First-principles data

compound  symmetry  case  functional  ε_misfit (best simple match on α-Al₂O₃(0001)) [%]
CrRuO4  P2/c, No. 13  substrate: sapphire(0001)  r²SCAN+U  10.8